Compound & Symmetry & System & Method & Remark & Result \\
\hline
Cr3 Ru4 V1 & Im$\bar{3}$m, no. 229 & - & SevenNet-l3i5 (machine-learned potential) & - & formation energy -0.07 eV/atom \\
Cl6 Li1 Lu1 Rb2 & Fm$\bar{3}$m, no. 225 & S incorporated on the Cl sublattice (SCl), 1 in 24 & HSE & - & theoretical widest gap near the Fermi level 3.864 eV; theoretical gap between filled and empty levels 1.781 eV; net spin moment of the cell 1 μB; largest spin moment on one atom 0.508 μB \\
Al1 Mg2 Rh2 & P4/mbm, no. 127 & - & GGA-PBEsol & without LO-TO splitting & highest zone-center phonon 379 cm-1 \\
In5 Se6 & C2/m, no. 12 & Cd incorporated on the In sublattice (CdIn) (site 2 of 3), 1 in 15 & TM & doubtful: it includes the strain energy of another functional's geometry & substitution energy -0.16 eV \\
Cr1 Os4 Ru1 V6 & Imm2, no. 44 & - & GGA-PBEsol & - & bulk modulus 298 GPa \\
Ca3CuN2O & P4/mmm & (110) surface, 9.8 Å film & GGA-PBEsol & - & density of states within about 0.2 eV of the Fermi level 0.584 states/eV per atom \\
Cd1 La1 Mg5 Y1 & P4/mmm, no. 123 & - & vdW-DF-cx & doubtful: it includes the strain energy of another functional's geometry & formation energy -0.13 eV/atom \\
C1 N2 Nb3(110) & P2$_{1}$, no. 4 & 8.8 Å film & HSE & - & density of states within about 0.2 eV of the Fermi level 0.332 states/eV per atom \\
As3 La8 N1 P3 & R$\bar{3}$m, no. 166 & neutral La vacancy (VLa) (5-fold site), 30-atom cell, from the pure elements & r2SCAN+SOC & doubtful: it includes the strain energy of another functional's geometry & formation energy 3.27 eV \\
Ag1 Ba2 In2 & C2/m, no. 12 & - & GGA-PBEsol & - & lowest optical phonon at the zone centre (negative if imaginary) 38.62 cm⁻¹ \\
Ir2 Rh1 Y3 Zn3 & P$\bar{6}$2m, no. 189 & Pd incorporated on the Ir sublattice (PdIr), 16.7% Pd & optPBE-vdW & - & density of states within about 0.4 eV of the Fermi level 0.526 states/eV per atom \\
La1 Rh1 Sn5 & P4/mmm, no. 123 & neutral Rh-on-La antisite defect (RhLa), 28-atom cell & r2SCAN+SOC & - & density of states within about 0.4 eV of the Fermi level 0.418 states/eV per atom \\
ordered Sn$_{0.2}$Ge$_{0.8}$S$_{0.2}$Te$_{0.4}$Se$_{0.4}$ & Pm, no. 6 & - & PET-OMat-S (machine-learned potential) & - & bulk modulus 16 GPa \\
Cs2 Li1 Mn1 O4 & Cmc2$_{1}$, no. 36 & - & HSE & - & lattice constant a 5.989 Å; lattice constant b 12.28 Å; lattice constant c 8.206 Å \\
ordered Cd$_{0.5}$Zn$_{0.5}$SiAs$_{2}$ & I$\bar{4}$, no. 82 & - & LDA & - & bulk modulus 74 GPa \\
Mo4 Ni1 Rh3 Ti8 & Pm$\bar{3}$m, no. 221 & - & PET-OMat-S (machine-learned potential) & - & transverse speed of sound in a polycrystal 3.009 km/s; elastic Debye temperature 406.5 K \\
Hf2 Ir1 O8 W1 & Cmmm, no. 65 & neutral O self-interstitial (O$_{\mathrm{i}}$), 24-atom cell & HSE & - & theoretical widest gap near the Fermi level 2.218 eV; theoretical gap between filled and empty levels 2.218 eV; net spin moment of the cell 0.000 μB; largest spin moment on one atom 0.000 μB \\
C4 Cr1 Ti3 & R$\bar{3}$m, no. 166 & neutral C vacancy (VC) (next to 6 Ti), 32-atom cell, from the pure elements & GGA-PBEsol & - & formation energy 0.89 eV \\
La3 Lu1 O6 & Pm, no. 6 & N incorporated on the O sublattice (NO) (site 1 of 6), 1 in 18 & TM & - & theoretical gap between filled and empty levels 0.951 eV \\
TaNbP2 & C2 & neutral P vacancy (site 3 of 4), 36-atom cell, from the pure elements & BLYP & doubtful: it includes the strain energy of another functional's geometry & formation energy 3.09 eV \\
Sn2 Ti1 V5 & P$\bar{4}$m2, no. 115 & - & OFR2 & - & density of states within about 0.4 eV of the Fermi level 1.366 states/eV per atom \\
Ge1 N2 O1 Si1 & Cc, no. 9 & Ga incorporated on the Si sublattice (GaSi), 25% Ga & GGA-PBEsol & - & net spin moment of the cell 0.999 μB; largest spin moment on one atom 0.185 μB \\
Co3 Ga2 Ge1 & Cmmm, no. 65 & Si incorporated on the Ge sublattice (SiGe), 1 in 4 & GGA-PBEsol & - & density of states within about 0.4 eV of the Fermi level 0.566 states/eV per atom; spin polarisation near the Fermi level 15.70 %; net spin moment of the cell 5.794 μB; largest spin moment on one atom 0.564 μB \\
ordered Sn$_{0.5}$Ge$_{0.5}$O & Pc, no. 7 & - & r2SCANh & doubtful: it includes the strain energy of another functional's geometry & energy of mixing from GeO and SnO in the Pca21 structure -12.21 meV/atom \\